Bi4GaIn3 (Pmm2) ((100) plane strained biaxially by -2.4%) was studied in GGA-PBEsol, where its DOS near E_F (about ±0.2 eV) equals 0.319 states/eV per atom, its elastic strain energy equals 4.174 meV atom⁻¹ and its average in-plane stress (σ_xx + σ_yy)/2 (tensile > 0) equals -0.986 GPa. Within LDA, PbBi2Ca (P4/mmm) (+1% uniaxial deformation along [100], cell otherwise fixed) is found to have a DOS near E_F (about ±0.2 eV) of 0.584 states/eV per atom, an average electron speed at the Fermi level of 6.834 10⁵ m/s, an elastic strain energy of 0.429 meV atom⁻¹ and a uniaxial stress (tension positive) of 0.572 GPa. Within GGA-PBEsol, Sn2MoS2Se4 (P-3m1) (at a pressure of 4.5 GPa) (remark: doubtful) is found to have a DOS near E_F (about ±0.2 eV) of 0.201 states/eV per atom. Within GFN1-xTB (tight binding), Pt2ZrSe6 (P-3m1) ((0001) plane strained biaxially by -2.4%) (remark: doubtful: it relaxed to a cell whose proportions differ from the given one's by over 8%) is found to have a DOS near E_F (about ±0.2 eV) of 0.721 states/eV per atom, an elastic strain energy of 7.994 meV atom⁻¹ and an average in-plane stress (σ_xx + σ_yy)/2 (tensile > 0) of -2.713 GPa. Ag2SrSi2 (I4/mmm) was studied in LAK, where its DOS near E_F (about ±0.2 eV) equals 0.289 states/eV per atom. bcc Ta was studied in LDA, where its DOS near E_F (about ±0.2 eV) equals 1.281 states/eV per atom and its average electron speed at the Fermi level equals 6.320 10⁵ m/s. Pt5La (P6/mmm) ((0001) plane strained biaxially by +1.5%) was studied in GGA-PBE (remark: doubtful), where its DOS near E_F (about ±0.2 eV) equals 0.644 states/eV per atom. Within r²SCAN, Nb3Zr2C2N3 (R3m) ((11-20) plane strained biaxially by -2%) is found to have a DOS near E_F (about ±0.2 eV) of 0.321 states/eV per atom, an elastic strain energy of 17.46 meV atom⁻¹ and an average in-plane stress (σ_xx + σ_yy)/2 (tensile > 0) of -12.33 GPa. Within r²SCAN, Ta2NbV2C5 (Imm2) (lattice parameters set to Ti2NbTa2C5 values) is found to have a DOS near E_F (about ±0.2 eV) of 0.456 states/eV per atom. Within PBE+D3(BJ), InMg4Sb (R-3m) (remark: doubtful) is found to have a DOS near E_F (about ±0.2 eV) of 0.229 states/eV per atom. Al3Hg (P-6m2) was studied in GGA-PBEsol, where its DOS near E_F (about ±0.2 eV) equals 0.348 states/eV per atom. PtNi3Si4 (Pm) (-0.5% biaxial strain in the (001) plane) was studied in LDA, where its DOS near E_F (about ±0.2 eV) equals 0.294 states/eV per atom. AgCu3Ni2Sn2 (Pm) (+2% biaxial strain in the (001) plane, other dimensions held) was studied in GGA-PBEsol, where its DOS near E_F (about ±0.2 eV) equals 0.457 states/eV per atom, its elastic strain energy equals 10.71 meV atom⁻¹ and its average in-plane stress (σ_xx + σ_yy)/2 (tensile > 0) equals 5.770 GPa. Within GGA-PBEsol, AlCo2Ta (P4/mmm) is found to have a DOS near E_F (about ±0.2 eV) of 0.812 states/eV per atom, an average electron speed at the Fermi level of 2.790 10⁵ m/s, a spin polarisation in the vicinity of the Fermi level of 3.21 %, an isotropic shear modulus μ (Hill approximation) of 66.05 GPa, a Hill Young's modulus E_H of 178.3 GPa and a C11 of 328.1 GPa. NbTiGe2Si2 (C2) (+1% uniaxial deformation along [100], cell otherwise fixed) was studied in GGA-PBE, where its DOS near E_F (about ±0.2 eV) equals 0.279 states/eV per atom. Within rev-vdW-DF2, HfTe2 (P-3m1) ((0001) plane strained biaxially by -1%) is found to have a DOS near E_F (about ±0.2 eV) of 0.247 states/eV per atom, an average electron speed at the Fermi level of 4.601 10⁵ m/s, an elastic strain energy of 1.858 meV atom⁻¹ and an average in-plane stress (σ_xx + σ_yy)/2 (tensile > 0) of -0.922 GPa. Al2CoRu (P4/mmm) was studied in LDA, where its DOS near E_F (about ±0.2 eV) equals 0.579 states/eV per atom and its average electron speed at the Fermi level equals 3.845 10⁵ m/s. Within GGA-PBEsol, InCuO2 (P4mm) is found to have a DOS near E_F (about ±0.2 eV) of 0.302 states/eV per atom and an average electron speed at the Fermi level of 5.528 10⁵ m/s. Within revTPSS, CuY2O4 (I4/mmm) is found to have a DOS near E_F (about ±0.2 eV) of 0.096 states/eV per atom. Ni4PdCoFe2 (Pmmm) was studied in LDA, where its DOS near E_F (about ±0.2 eV) equals 0.789 states/eV per atom, its spin polarisation in the vicinity of the Fermi level equals -56.33 % and its maximum local spin moment equals 2.756 μ_B. CuLi2O2 (C2/c) (-0.5% uniaxial deformation along [100]) was studied in WC, where its DOS near E_F (about ±0.2 eV) equals 0.598 states/eV per atom. Ti4Ge3C (P-43m) was studied in LAK, where its DOS near E_F (about ±0.2 eV) equals 0.751 states/eV per atom. PbCdCa (P-62m) (+1% uniaxial deformation along [1-100]) was studied in GGA-PBEsol, where its DOS near E_F (about ±0.2 eV) equals 0.204 states/eV per atom, its elastic strain energy equals 0.414 meV atom⁻¹ and its uniaxial stress (tension positive) equals 0.513 GPa. NiRuGe2 (P4/mmm) (+3.6% shear deformation between [110] and [001]) was studied in r²SCAN, where its DOS near E_F (about ±0.2 eV) equals 0.462 states/eV per atom, its average electron speed at the Fermi level equals 4.497 10⁵ m/s, its elastic strain energy equals 1.664 meV atom⁻¹ and its τ_shear equals 1.188 GPa.